First-principles data

Br10CsP2Rb3 in Pmm2 by HSE → calculated E_gap 3.22 eV
Hg3Pb3S2Se4 in Cm by SevenNet-l3i5 (machine-learned potential) (remark: without LO-TO splitting) → ω_max(Γ) 225 1/cm
Ga3Lu in Pm-3m, on the lattice of UGa3 by r²SCAN-L → electronic density of states near the Fermi level (within about 0.4 eV) 0.394 states/eV per atom
Mg4LaGe3 in P4/mmm by HSE → calculated E_gap 0.00 eV